Simulation summary

Within r2SCAN ΔSCF on r2SCAN+rVV10 geometries, a Ga atom (in CH5GaN; bonded to N and C, and to 2 N of the surface) of the adsorbed product of the step N-GaMe2* + NH3 → N-GaMe(NH2)* + CH4 (earlier: GaMe3 binds at N-H and loses Me as CH4) on (NH₂ + H)/GaN(101̄0) (one Ga-NH₂ bond per top Ga, one N-H bond per top N) (surface coverage 1.01 nm⁻²) (remark: its lab check passed, but had no case like this; its calibration, in a metal, may not carry over; the product may have lower forms) is found to have a binding energy Eb of the gallium 2p3/2 level with respect to the vacuum level of the surface without adsorbates (calibrated to one measured line) of 1121.09 eV.
Within r2SCAN ΔSCF on r2SCAN+rVV10 geometries, a Ga atom (in GaHO; bonded to O, and to 3 O of the surface) of the adsorbed product of the step O-H* + O-Ga(OH)2* → (O)2Ga(OH)* + H2O (earlier: GaMe3 binds at O-H and loses Me as CH4, then H2O replaces the grafted group's Me with OH, releasing CH4 (twice)) on hydroxylated monoclinic HfO2(-111), with 2.3 terminal OH and 2.3 bridging OH per nm² (coverage 0.76 per nm²) (remark: its lab check passed, but had no case like this; its calibration, in a metal, may not carry over; the product may have lower forms) is found to have a binding energy Eb of the gallium 2p3/2 level with respect to the vacuum level of the surface without adsorbates (calibrated to one measured line) of 1122.93 eV.
A surface Ga atom (bonded to 5 O; 1.7 Å below the adsorbate-free surface's top heavy atom) beside reacted AlCl3 (split into AlCl2 (on Ga and O) and Cl (on Ga)) on clean β-Ga₂O₃(010) slab (surface coverage 0.73 nm⁻²) was studied in r2SCAN ΔSCF on r2SCAN+rVV10 geometries (remark: its lab check passed, but had no case like this; the surface is metastable, as it has a lower form; its calibration, in a metal, may not carry over; other products may be lower), where its binding energy Eb of the gallium 2p3/2 level with respect to the vacuum level of the surface without adsorbates (calibrated to one measured line) equals 1123.68 eV.